DFT results

Within r2SCAN meta-GGA, hexagonal SrCO3 (P63/m) is found to have an ε_elec from r2SCAN of 2.27.